PrAsO4 (I41/a) | PBEsol+U | net magnetization: 0.33 Bohr magnetons per atom